Calculated properties

Task: estimate the LDA result for TiMo$_{2}$NbS$_{8}$ (Imm2).
Answer: density of electronic states g(E) within roughly 0.4 eV on either side of the Fermi level 0.345 states/eV per atom and maximum spin magnetic moment on a single atom 0.000 μ_B

Q: What does r²SCAN+D3(BJ) give for tantalum trisulfide (P2$_{1}$/m)?
A: The formation energy per atom is -1.02 eV/atom.

Task: estimate the r²SCAN result for Cl$_{C}$ (site 3 of 8) in 24R-silicon carbide (R3m) (x_Cl = 3.12%) (remark: doubtful).
Answer: M$_{tot}$ per cell 0.385 μ_B and maximum spin magnetic moment on a single atom 0.026 μ_B

Task: estimate the r²SCAN result for guanajuatite (bismuth selenide).
Answer: formation energy per atom -0.41 eV/atom
Experimentally, Bi2Se3 (R-3m) has a formation enthalpy of -33.9 kcal/mol (298 K, free-energy function of solid estimated, Knudsen effusion).